compound; space group; system; functional; remark; result
Hf3C2 (hafnium carbide); P-3m1, #164; -; r2SCAN; -; density of electronic states g(E) within roughly 0.2 eV on either side of the Fermi level 0.516 states/eV per atom
V3Mo2; R-3m; at 3 GPa; PBEsol; -; density of electronic states g(E) within roughly 0.2 eV on either side of the Fermi level 0.840 states/eV per atom
2H-vanadium ditelluride; P63/mmc, #194; -; LDA; -; "density of electronic states g(E) within roughly 0.2 eV on either side of the Fermi level 0.785 states/eV per atom; spin polarization around the Fermi energy -15.14 %; max. atomic spin moment ms 0.581 Bohr magnetons"
Ta2Nb2CN3; Amm2; -; HISS; -; density of electronic states g(E) within roughly 0.2 eV on either side of the Fermi level 0.357 states/eV per atom
BaPtSn3; I4mm; -; OFR2; -; density of electronic states g(E) within roughly 0.2 eV on either side of the Fermi level 0.342 states/eV per atom
Hf3Se4Te2; P-3m1; -; BEEF-vdW; -; density of electronic states g(E) within roughly 0.2 eV on either side of the Fermi level 0.191 states/eV per atom
Cu2SnTe3 (copper tin telluride); Imm2, #44; +1.6% biaxial (001) strain at constant perpendicular cell length; r2SCAN; -; "density of electronic states g(E) within roughly 0.2 eV on either side of the Fermi level 0.107 states/eV per atom; strain-induced change in total energy 4.974 meV/atom; average in-plane normal stress (+ tensile, − compressive) 1.664 GPa"
intermetallic HfNi5Al4; P4/mmm, #123; -; vdW-DF3-opt2; -; density of electronic states g(E) within roughly 0.2 eV on either side of the Fermi level 0.595 states/eV per atom
Zr2Se; P4/nmm; -; r2SCAN; -; "density of electronic states g(E) within roughly 0.2 eV on either side of the Fermi level 0.600 states/eV per atom; isotropically averaged Drude plasma energy 2.878 eV; Drude ħω_p (ab-plane component) 3.338 eV; bare c-axis plasma frequency ωp,c 1.599 eV; (ρλ)_avg over directions 23.77 10⁻¹⁶ Ω m²; in-plane ρλ product 17.88 10⁻¹⁶ Ω m²"
intermetallic ScRhNiGa; F-43m, #216; -; BLYP; -; "density of electronic states g(E) within roughly 0.2 eV on either side of the Fermi level 0.802 states/eV per atom; ⟨vF⟩ 3.762 10⁵ m/s"
intermetallic Zr4Cr; R-3m, #166; -; LDA; -; density of electronic states g(E) within roughly 0.2 eV on either side of the Fermi level 1.073 states/eV per atom
A15 Nb3Rh; -; +1.5% biaxial strain parallel to (001); r2SCAN+SOC; -; "density of electronic states g(E) within roughly 0.2 eV on either side of the Fermi level 0.663 states/eV per atom; strain-induced change in total energy 10.27 meV/atom; average in-plane normal stress (+ tensile, − compressive) 6.279 GPa"
HfSb2 (hafnium diantimonide); P4/nmm, #129; -; LDA (VWN); -; density of electronic states g(E) within roughly 0.2 eV on either side of the Fermi level 0.381 states/eV per atom
Hf5Si (hafnium silicide); R32, #155; -; rev-vdW-DF2; -; density of electronic states g(E) within roughly 0.2 eV on either side of the Fermi level 0.656 states/eV per atom
V2Ga; I4/mmm; on the lattice of V2Al; r2SCAN+D3(BJ); -; "density of electronic states g(E) within roughly 0.2 eV on either side of the Fermi level 0.785 states/eV per atom; ⟨vF⟩ 3.084 10⁵ m/s; isotropically averaged Drude plasma energy 4.122 eV; Drude ħω_p (ab-plane component) 4.823 eV; (ρλ)_avg over directions 10.34 10⁻¹⁶ Ω m²; in-plane ρλ product 7.503 10⁻¹⁶ Ω m²"
intermetallic AgMgSn; I4mm, #107; lattice parameters set to AgInSn values; WC; -; density of electronic states g(E) within roughly 0.2 eV on either side of the Fermi level 0.398 states/eV per atom
Y2Sc6O (yttrium scandium oxide); Fm-3m, #225; -; HLE17; -; density of electronic states g(E) within roughly 0.2 eV on either side of the Fermi level 1.560 states/eV per atom
intermetallic TiIn; Pmma, #51; -; vdW-DF-C09; doubtful: the average over energy may be far from the value at the Fermi level itself, and can even change the other way; density of electronic states g(E) within roughly 0.2 eV on either side of the Fermi level 1.104 states/eV per atom
intermetallic WAg; P4/nmm, #129; -; LDA; -; density of electronic states g(E) within roughly 0.2 eV on either side of the Fermi level 0.384 states/eV per atom
Mg4Pd2SnGe (magnesium palladium tin germanide); P-6m2, #187; -; r2SCAN; -; density of electronic states g(E) within roughly 0.2 eV on either side of the Fermi level 0.229 states/eV per atom
InGa4AsBi4; R3m, #160; -; OFR2; -; density of electronic states g(E) within roughly 0.2 eV on either side of the Fermi level 0.128 states/eV per atom
intermetallic Fe2CoMn2Ni; P4mm, #99; lattice parameters set to Fe2CoPt2Ni values; rVV10; -; "density of electronic states g(E) within roughly 0.2 eV on either side of the Fermi level 1.653 states/eV per atom; spin polarization around the Fermi energy -36.80 %; max. atomic spin moment ms 3.149 Bohr magnetons"
YNi2Ga2C; P4/mmm; -; HSE06; -; "density of electronic states g(E) within roughly 0.2 eV on either side of the Fermi level 0.305 states/eV per atom; polycrystalline shear modulus in the Voigt-Reuss-Hill approximation 79.68 GPa; Hill-averaged Young's modulus 202.5 GPa; elastic stiffness constant C11 256.1 GPa; elastic stiffness constant C12 102.5 GPa; elastic stiffness constant C13 93.93 GPa"
BaAu2BAs; I4mm, #107; lattice parameters set to BaIr2BAs values; r2SCAN+D3(BJ); -; density of electronic states g(E) within roughly 0.2 eV on either side of the Fermi level 0.469 states/eV per atom
intermetallic LaCuSn3; I4mm, #107; -; r2SCAN; -; "density of electronic states g(E) within roughly 0.2 eV on either side of the Fermi level 0.414 states/eV per atom; isotropically averaged Drude plasma energy 5.299 eV; Drude ħω_p (ab-plane component) 6.211 eV; bare c-axis plasma frequency ωp,c 2.659 eV; (ρλ)_avg over directions 15.35 10⁻¹⁶ Ω m²; in-plane ρλ product 11.62 10⁻¹⁶ Ω m²"
Ca2IrB (calcium iridium boride); R3m, #160; -; LDA; -; "density of electronic states g(E) within roughly 0.2 eV on either side of the Fermi level 0.576 states/eV per atom; isotropically averaged Drude plasma energy 3.759 eV; Drude ħω_p (ab-plane component) 4.248 eV; bare c-axis plasma frequency ωp,c 2.510 eV; (ρλ)_avg over directions 17.53 10⁻¹⁶ Ω m²; in-plane ρλ product 14.13 10⁻¹⁶ Ω m²"
intermetallic WMoCuPt; Pmmm, #47; -; r2SCAN; -; "density of electronic states g(E) within roughly 0.2 eV on either side of the Fermi level 0.733 states/eV per atom; ⟨vF⟩ 4.329 10⁵ m/s"
Ir2PdGa3; P4/mmm; -; HSE06; -; "density of electronic states g(E) within roughly 0.2 eV on either side of the Fermi level 0.200 states/eV per atom; polycrystalline shear modulus in the Voigt-Reuss-Hill approximation 71.40 GPa; Hill-averaged Young's modulus 192.0 GPa; elastic stiffness constant C11 370.5 GPa; elastic stiffness constant C12 99.24 GPa; elastic stiffness constant C13 170.0 GPa"
Hf2NbN; Cmmm; -; r2SCAN+SOC; -; "density of electronic states g(E) within roughly 0.2 eV on either side of the Fermi level 0.462 states/eV per atom; ⟨vF⟩ 3.869 10⁵ m/s"
LaScS2 (lanthanum scandium sulfide); P4/mmm, #123; -; PBEsol; -; "density of electronic states g(E) within roughly 0.2 eV on either side of the Fermi level 0.635 states/eV per atom; ⟨vF⟩ 5.678 10⁵ m/s; polycrystalline shear modulus in the Voigt-Reuss-Hill approximation 39.50 GPa; Hill-averaged Young's modulus 103.8 GPa; elastic stiffness constant C11 143.8 GPa; elastic stiffness constant C12 108.6 GPa"
intermetallic TaCu2Al3; P4mm, #99; -; PBEsol; -; "density of electronic states g(E) within roughly 0.2 eV on either side of the Fermi level 0.455 states/eV per atom; isotropically averaged Drude plasma energy 5.661 eV; Drude ħω_p (ab-plane component) 6.027 eV; bare c-axis plasma frequency ωp,c 4.848 eV; (ρλ)_avg over directions 9.965 10⁻¹⁶ Ω m²; in-plane ρλ product 9.050 10⁻¹⁶ Ω m²"
SrIr2B2 (strontium iridium boride); Fddd, #70; -; rMS-RPBEl; -; density of electronic states g(E) within roughly 0.2 eV on either side of the Fermi level 0.171 states/eV per atom